DFT results

When RaLu2Se2Br4 (space group P21/m) is calculated with r2SCAN+rVV10, the E_f is -2.14 eV atom⁻¹.